α-Ge, substitutional cobalt dopant (CoGe), charge state q = 0, spin S = 1/2 by r2SCAN + T-matrix and Boltzmann transport (remark: this method missed its lab check; leaves out scattering by the defect's spin or reorientation) -> lattice thermal conductivity (LTC) with 1 × 10^17 defects/cm^3 at room temperature 60.3 W/(m·K), 300 K lattice thermal conductivity at a defect density of 1E18 cm-3 59.3 W/(m·K), κ_lat(300 K) at a defect concentration of 1×10¹⁹ cm⁻³ 53.1 W/(m·K), lattice thermal conductivity κL (300 K, 1e20 defects/cm³) 33.9 W/(m·K), lattice thermal conductivity κL (300 K, 1e21 defects/cm³) 13.5 W/(m·K)
α-Ga2O3, chlorine substitutional on oxygen (ClO), charge state +1, free-carrier scattering neglected, defect concentration 1 × 10²⁰ cm⁻³, directionally averaged by r2SCAN + T-matrix and Boltzmann transport (remark: this method missed its lab check on dopants that give free carriers) -> κL (300 K, defect mass perturbation only) 16.3 W/(m·K)
monoclinic ZrO2, interstitial nickel (Ni_i), charge state +2, free-carrier scattering neglected, defect concentration 1 × 10²⁰ cm⁻³, directionally averaged by r2SCAN + T-matrix and Boltzmann transport (remark: this method missed its lab check on dopants that give free carriers; the defect's scattering is probably a little low; the host's anharmonic force constants fit less well than usual) -> kL (T = 300 K, boundary scattering length 20 nm) 4.65 W/(m·K), kL (T = 300 K, boundary scattering length 100 nm) 6.69 W/(m·K), kL (T = 300 K, boundary scattering length 1000 nm) 8.70 W/(m·K)
cubic AlSb, carbon substitutional on aluminum (CAl), N_defect = 1e20 cm^-3, charge state -1, free-carrier scattering omitted by r2SCAN + T-matrix and Boltzmann transport (remark: this method missed its lab check on dopants that give free carriers) -> κL (300 K, defect mass perturbation only) 59.6 W/(m·K)
cubic BAs (F-43m), interstitial iron (Fe_i), 1 × 10^20 defects per cm^3, each with charge +1 and 3 unpaired electrons, no phonon scattering by free carriers by HSE06 (partly with r2SCAN force constants) + T-matrix and Boltzmann transport (remark: the same calculation in r2SCAN missed its lab check on dopants that give free carriers; leaves out scattering by the defect's spin or reorientation; rough, as its electronic state depends on the k-points) -> kL (T = 300 K, boundary scattering length 20 nm) 17.0 W/(m·K), kL (T = 300 K, boundary scattering length 100 nm) 39.4 W/(m·K), kL (T = 300 K, boundary scattering length 1000 nm) 72.4 W/(m·K)
zinc-blende Ge0.5Si0.5, sulfur substitutional on germanium (SGe), ordered structure, neutral charge state by r2SCAN + T-matrix and Boltzmann transport (remark: this method missed its lab check; rough, as it's largely extrapolated to long waves; rough, as its electronic state depends on the k-points; the real, disordered material conducts heat much less well; rough, as a distortion around the defect is nearly unstable; sensitive to a small gap between the defect's levels) -> lattice thermal conductivity κL (300 K, 1e21 defects/cm³) 6.06 W/(m·K)
cassiterite (SnO2), chromium substitutional on tin (CrSn), neutral defect with 2 unpaired electrons, concentration 1 × 10²⁰ cm⁻³ by PBEsol (partly with r2SCAN force constants) + T-matrix and Boltzmann transport (remark: the same calculation in r2SCAN missed its lab check; leaves out scattering by the defect's spin or reorientation; sensitive to a small gap between the defect's levels) -> phonon thermal conductivity normal to the c-axis at room temperature 28.1 W/(m·K), κph(300 K) along c 39.6 W/(m·K)
sapphire (Al2O3), interstitial phosphorus (P_i), charge state -1, free-carrier scattering neglected, defect concentration 1 × 10²⁰ cm⁻³, directionally averaged by HSE06 (partly with r2SCAN force constants) + T-matrix and Boltzmann transport (remark: the same calculation in r2SCAN missed its lab check on dopants that give free carriers; the defect's scattering is probably a little low) -> kL (T = 300 K, boundary scattering length 20 nm) 9.21 W/(m·K), kL (T = 300 K, boundary scattering length 100 nm) 13.3 W/(m·K), kL (T = 300 K, boundary scattering length 1000 nm) 18.9 W/(m·K)
rhombohedral ZnInGaO4 (R3m), boron substitutional on gallium (BGa), ordered structure, neutral charge state, defect concentration 1×10²⁰ cm⁻³ by PBEsol (partly with r2SCAN force constants) + T-matrix and Boltzmann transport (remark: the same calculation in r2SCAN missed its lab check; the real, disordered material conducts heat much less well) -> κph(300 K) along c 15.0 W/(m·K)
wurtzite AlN (P63mc), interstitial Au, charge +1, no free-carrier scattering, 1e20 defects/cm³, averaged over directions by PBEsol (partly with r2SCAN force constants) + T-matrix and Boltzmann transport (remark: the same calculation in r2SCAN missed its lab check on dopants that give free carriers; the defect's scattering is probably a little low; rough, as an atom is too loosely held to be harmonic) -> lattice thermal conductivity κL at room temperature with the defect modeled as a massless force-constant perturbation 115 W/(m·K)
cubic diamond (C), substitutional zinc dopant (ZnC), neutral defect with 2 unpaired electrons, concentration 1 × 10²⁰ cm⁻³ by HSE06 (partly with r2SCAN force constants) + T-matrix and Boltzmann transport (remark: the same calculation in r2SCAN missed its lab check; leaves out scattering by the defect's spin or reorientation; rough, as its spin state depends on the k-points) -> κL (300 K, defect mass perturbation only) 694 W/(m·K), lattice thermal conductivity at room temperature with defect scattering from force-constant changes only 379 W/(m·K)
wurtzite ZnO, copper substitutional on zinc (CuZn), charge state +1, 2 unpaired electrons, free-carrier scattering neglected, defect concentration 1 × 10²⁰ cm⁻³, directionally averaged by PBEsol (partly with r2SCAN force constants) + T-matrix and Boltzmann transport (remark: the same calculation in r2SCAN missed its lab check on dopants that give free carriers; the defect's scattering is probably a little low; leaves out scattering by the defect's spin or reorientation; the change in the bonds probably reaches beyond the atoms calculated; from a small supercell, whose images affect the defect strongly; sensitive to a small gap between the defect's levels) -> lattice thermal conductivity at room temperature with defect scattering from force-constant changes only 36.2 W/(m·K)